Calculated properties

IGZO (P2/m), (Zn$_{Ga}$ + Li$_{Zn}$) complex, Ga and Zn ordered in rows, charge -1, spin 1/2, about C1 symmetry, nucleus: Zn with 4 O at 1.97 to 1.99 Å, 1.97 Å from the atom with the most spin by DD-PBE0 on HSE06 geometries (remark: the isotropic part lacks core polarization) → isotropic hyperfine coupling constant of ⁶⁷Zn -18.8 MHz, ⁶⁷Zn anisotropic hyperfine constant b (A∥ = a + 2b) -1.08 MHz
wurtzite zinc oxide (P6$_{3}$mc), (Mg$_{Zn}$ + Li$_{Zn}$) complex, charge 0, spin 1/2, about Cs symmetry, nucleus: Zn with 4 O at 1.94 to 2.01 Å, 2.01 Å from the atom with the most spin, mean of 2 alike by HSE (remark: the isotropic part lacks core polarization) → isotropic hyperfine coupling constant of ⁶⁷Zn -20.8 MHz, ⁶⁷Zn anisotropic hyperfine constant b (A∥ = a + 2b) -2.11 MHz
w-aluminum nitride, (Zn$_{Al}$ + Ga$_{Al}$) complex, charge +1, spin 1, about Cs symmetry, nucleus: Zn with 4 N at 1.92 to 2.15 Å, part of the defect, 2.15 Å from the atom with the most spin by HSE (remark: the isotropic part lacks core polarization) → isotropic hyperfine coupling constant of ⁶⁷Zn -68.1 MHz, ⁶⁷Zn anisotropic hyperfine constant b (A∥ = a + 2b) -2.15 MHz
diamond cubic silicon (Fd$\bar{3}$m), (Co$_{i}$ + Zn$_{Si}$) complex, charge 0, spin 1/2, about Cs symmetry, nucleus: Zn with 4 Si at 2.29 to 2.60 Å and 1 Co at 2.40 Å, part of the defect, 2.4 Å from the atom with the most spin by PBEsol on HSE06 geometries (remark: the ground state is unsure; may be spin-contaminated; the isotropic part lacks core polarization) → isotropic hyperfine coupling constant of ⁶⁷Zn -8.75 MHz, ⁶⁷Zn anisotropic hyperfine constant b (A∥ = a + 2b) -3.40 MHz